Calculated properties

Ba₂Rh (No. 136) by DFT (PBEsol) => electronic density of states near the Fermi level (within about 0.4 eV) 0.843 states/eV per atom
VPd₃ (No. 221), Bi-on-vanadium substitution, substituted fraction x = 1/8 by AM05 (remark: not the ground state) => electronic density of states near the Fermi level (within about 0.4 eV) 0.958 states/eV per atom, spin polarization ratio near the Fermi energy 65.57 %, total magnetization of the cell 8.823 μB, largest single-site spin moment (m_max) 1.618 μB